Calculated properties

[a mean-field microkinetic model on optB88-vdW//rev-vdW-DF2 (worse than guessing on published processes)] thermal atomic layer deposition of W on W(110) from WCl₆ and CH₃CH(CH₃)OH, with WCl₆ dosed first, doses: 10 Pa for 2 s then 100 Pa for 10 s, with 5 s purges (remark: this model missed its lab check; no growth of W; that may be false, as this functional puts deposition too far uphill): net W loading per cycle at T = 400 °C = 0.00 atoms/nm²